- triiron silicide (Fm-3m, No. 225): DFT-r2SCAN 3d orbital population per Fe atom (occupied states) 6.9, barycentre of the filled part of the Fe 3d band referenced to the Fermi energy -2.49 eV, 3p orbital population per Si atom (occupied states) 3.2, barycentre of the filled part of the Si 3p band referenced to the Fermi energy -4.74 eV
- samarium(III) bromide (Cmcm, No. 63): r2SCAN+rVV10 5d orbital population per Sm atom (occupied states) 1.7, 4p orbital population per Br atom (occupied states) 5.3, Br 4p-band center vs. VBM (occupied states) -1.91 eV
- Ge2LaLiMg2 (P-3m1, No. 164): DFT-r2SCAN 4p orbital population per Ge atom (occupied states) 3.9, barycentre of the filled part of the Ge 4p band referenced to the Fermi energy -2.20 eV
- CoCu2La6 (P2_1/c, No. 14): DFT-r2SCAN 3d orbital population per Cu atom (occupied states) 9.6, barycentre of the filled part of the Cu 3d band referenced to the Fermi energy -3.26 eV
- CoCu4Ge2S7 (C2, No. 5): DFT-r2SCAN 4p orbital population per Ge atom (occupied states) 2.2, 3p orbital population per S atom (occupied states) 4.7, S 3p-band center vs. VBM (occupied states) -4.45 eV
- N2OZr2 (P1, No. 1): DFT-r2SCAN 4d orbital population per Zr atom (occupied states) 1.9, Zr 4d-band center vs. VBM (occupied states) -3.00 eV, 2p orbital population per O atom (occupied states) 5.0, O 2p-band center vs. VBM (occupied states) -3.71 eV, 2p orbital population per N atom (occupied states) 4.2, N 2p-band center vs. VBM (occupied states) -1.93 eV
- Co8Fe2Ni (C2/m, No. 12): DFT-r2SCAN 3d orbital population per Fe atom (occupied states) 6.7, barycentre of the filled part of the Fe 3d band referenced to the Fermi energy -2.97 eV, 3d orbital population per Co atom (occupied states) 7.8, barycentre of the filled part of the Co 3d band referenced to the Fermi energy -2.88 eV, 3d orbital population per Ni atom (occupied states) 8.8, barycentre of the filled part of the Ni 3d band referenced to the Fermi energy -2.50 eV
- La4RhPSe2 (P2/m): r2SCAN+rVV10 3p orbital population per P atom (occupied states) 3.8, barycentre of the filled part of the P 3p band referenced to the Fermi energy -2.57 eV, 4p orbital population per Se atom (occupied states) 4.5, barycentre of the filled part of the Se 4p band referenced to the Fermi energy -4.00 eV
- GeTa5 (Cmmm, No. 65): DFT-r2SCAN 5d orbital population per Ta atom (occupied states) 4.0, barycentre of the filled part of the Ta 5d band referenced to the Fermi energy -1.94 eV, 4s orbital population per Ge atom (occupied states) 1.3, barycentre of the filled part of the Ge 4s band referenced to the Fermi energy -9.54 eV, 4p orbital population per Ge atom (occupied states) 3.1, barycentre of the filled part of the Ge 4p band referenced to the Fermi energy -3.62 eV
- GaO9V3 (C2/c, No. 15): DFT-r2SCAN 4s orbital population per Ga atom (occupied states) 0.4, Ga 4s-band center vs. VBM (occupied states) -5.79 eV, 4p orbital population per Ga atom (occupied states) 0.7, Ga 4p-band center vs. VBM (occupied states) -3.91 eV, 3d orbital population per V atom (occupied states) 2.9, V 3d-band center vs. VBM (occupied states) -3.20 eV
- Au3La2Zn (Fmmm, No. 69): DFT-r2SCAN 5d orbital population per La atom (occupied states) 2.3, barycentre of the filled part of the La 5d band referenced to the Fermi energy -2.56 eV, 4f orbital population per La atom (occupied states) 0.2, barycentre of the filled part of the La 4f band referenced to the Fermi energy -2.06 eV, 5d orbital population per Au atom (occupied states) 9.6, barycentre of the filled part of the Au 5d band referenced to the Fermi energy -4.83 eV
- C17H15N7O (P-1, No. 2): r2SCAN+rVV10 2p orbital population per N atom (occupied states) 3.4, N 2p-band center vs. VBM (occupied states) -4.13 eV
- Cl7Cu2KRb2 (I4/mmm, No. 139): r2SCAN+U+rVV10 3p orbital population per Cl atom (occupied states) 5.6, barycentre of the filled part of the Cl 3p band referenced to the Fermi energy -2.28 eV
- K2Au2P2Se6 (C2/m): r2SCAN+rVV10 3p orbital population per K atom (occupied states) 6.0, K 3p-band center vs. VBM (occupied states) -13.49 eV, 5d orbital population per Au atom (occupied states) 9.6, Au 5d-band center vs. VBM (occupied states) -3.20 eV, 3p orbital population per P atom (occupied states) 3.0, 4p orbital population per Se atom (occupied states) 4.5
- AgCa2Sr3 (P-1, No. 2): DFT-r2SCAN 4d orbital population per Ag atom (occupied states) 9.9, barycentre of the filled part of the Ag 4d band referenced to the Fermi energy -4.96 eV
- Hg2VO3(PO4) (Cm): DFT-r2SCAN 2p orbital population per O atom (occupied states) 5.0, O 2p-band center vs. VBM (occupied states) -3.14 eV